DFT results

When Pt(PF3) adsorbed on Si-terminated PtSi(011) (axes b < a < c) precovered with 12.7 Pt per nm² (1.58 nm² cell) is calculated with optB88-vdW//rev-vdW-DF2 (remark: the same calculation in rev-vdW-DF2 missed its lab check on clean surfaces; the surface itself rearranges; the layer rearranges into a lower form than its reference; an adsorbed state may be short-lived; the layer is metastable), the formation energy referenced to solid Pt and gas-phase HF, PH₃ and H₂ is -3.03 eV and the change in adsorption energy relative to the clean surface (positive = weaker binding) is -0.12 eV.

We ran rev-vdW-DF2 on the band of the antisymmetric Sn-Cl stretch of Cl bonded to Sn (2 modes per cell) at the reacting site after the step SnCl4(g) → SnCl3* + Cl* (at two bonded surface atoms (bare Si and bare Si)) on otherwise H-terminated Si(110) (cell area 1.3 nm²) (remark: not checked against measurements; the product may have lower forms) and found that its infrared intensity I_⊥ (per cell, field perpendicular to the surface plane) is 4.8 km/mol.

We ran PBEsol (partly with r2SCAN force constants) + T-matrix and Boltzmann transport on Re on C's site in 4H-SiC [P63mc] (4H polytype, quasi-cubic (k) C site, charge +1, 2 unpaired electrons, Re relaxed off the site, no free-carrier scattering, 1e20 defects/cm³, averaged over directions) (remark: the same calculation in r2SCAN missed its lab check on dopants that give free carriers; the defect's scattering is probably a little low; leaves out scattering by the defect's spin or reorientation; from a small supercell, whose images affect the defect strongly) and found that its phonon thermal conductivity at 300 K with mean free paths limited to 20 nm by boundary scattering is 21.2 W m-1 K-1, its phonon thermal conductivity at 300 K with mean free paths limited to 100 nm by boundary scattering is 38.9 W m-1 K-1 and its phonon thermal conductivity at 300 K with mean free paths limited to 1000 nm by boundary scattering is 55.6 W m-1 K-1.

We ran DFT (r2SCAN) on a vacancy of O in rutile SnO2 [P42/mnm] (net spin 0 μB at charge +2 and 1 μB at charge +1) (remark: such values missed their lab check) and found that its lattice relaxation energy in charge state +2, starting from the relaxed structure of charge state +1 is 0.84 eV, its Huang–Rhys factor in charge state +2, starting from the geometry of charge state +1 is 28, its effective phonon energy ħΩ in charge state +2, along the +2/+1 configuration coordinate is 23 meV, its effective phonon energy ħΩ in charge state +1, along the +2/+1 configuration coordinate is 20 meV and its photoluminescence linewidth at 0 K for recombination of a valence-band hole with the defect in charge state +1 is 0.45 eV.

When V_Ga near the HfO₂/GaN(0001) interface (in GaN, 0.9 Å from interface 1 (GaN (0001), Ga face, against HfO₂), 3 N + 1 O neighbours) is calculated with HISS (remark: one site in one model; includes a wider rearrangement of the stack; the same calculation in HSE06 missed its lab check), the U_eff (q = -1) is 0.44 eV.

When interstitial He (Heᵢ) diffusion in HfN [#225] (in a 1 bar helium atmosphere, treated as a dilute solid solution with no compound phases) is calculated with RPBE + harmonic transition-state theory on rescaled r2SCAN geometries and vibrations (remark: not checked against measurements), the base-10 logarithm of the permeability in atoms per meter per second at 100 °C is -58.7, the base-10 logarithm of the permeability in atoms per meter per second at 400 °C is -25.4 and the base-10 logarithm of the permeability in atoms per meter per second at 800 °C is -9.9.

We ran HSE06 on r2SCAN geometries on a Ga atom (bonded to 4 O; 2.45 Å from the defect) at interstitial H (charge +1; as a hydroxyl; nearest metals Ga at 2.5 Å, Zn at 2.5 Å, Zn at 2.8 Å, Ga at 3.0 Å and Zn at 3.3 Å) in amorphous oxide of Ga and Zn in the atomic ratio 1:2 (remark: such values missed their lab check; a learned potential made the glass; includes a lasting rearrangement of the glass) and found that its NQCC C_Q for Ga-71 is -16.6 MHz.

When B on Mg's site in MgO [Fm-3m] (charge 0, C3v symmetry, local vibrational mode: the 2nd highest of 2, 2-fold degenerate) is calculated with DFT (r2SCAN), the kinetic energy distribution (KED) fraction for the B atom in the defect is 0.55, the kinetic energy distribution (KED) fraction for the most strongly contributing of 3 O atoms located 1.55 Å from the defect B is 0.07, the fractional contribution to the mode's kinetic energy from the 2nd largest contributor of 3 oxygen atoms 1.55 Å from the defect's boron is 0.06 and the proportion of the vibrational mode's kinetic energy carried by an O neighbour 1.55 Å away from the B of the defect (3rd greatest share of 3 such neighbours) is 0.06.

When cyclo[CH₂CH₂CH₂CH₂CH₂CH₂CH₂CH]* on Rh(100) is calculated with rev-vdW-DF2, the q_ads (Bader) is -0.05 e, the adsorption-induced work function shift Δφ for a surface area of 1.16 nm² per adsorbate is -0.85 eV and the highest harmonic vibrational frequency of the adsorbate is 2963 cm⁻¹.

We ran r2SCAN on r2SCAN+rVV10 geometries on a V atom (in Cl2OV; bonded to O and 2 Cl, and to N of the surface) of the adsorbed product of the step N-H* + VOCl3 → N-VOCl2* + HCl on β-Si3N4(0001) with 6.0 NH2 and 6.0 NH per nm² (coverage 0.67 per nm²) (remark: the product may have lower forms; less sure, as electrons probably drifted into a level that the hole pulls down) and found that its Bader charge of V with the core hole (hole charge included) is 1.66 e and its Bader electron gain ΔN of the adsorbate in response to core ionization (overestimates the transferred charge) is 0.78.

We ran ωB97X-D3(BJ) on gaseous Fe(CO)3(py) (name: tricarbonyl(pyridine)iron) and found that its distance between the central Fe atom and a coordinating C atom is 1.839 Å, its R_Fe–N is 2.065 Å, its C–Fe–C valence angle is 98 degrees, its smallest carbon–iron–nitrogen angle is 118 degrees and its largest angle subtended at Fe by C and N is 120 degrees.

When an O atom (bonded to 2 In and 2 Ga at 1.87 to 2.33 Å) in amorphous oxide of In and Ga in the atomic ratio 2:1 (defect-free, melt-quenched sample 4) is calculated with HSE06 on r2SCAN geometries (remark: such values missed their lab check; a learned potential made the glass), the ¹⁷O quadrupolar coupling constant C_Q is -2.65 MHz.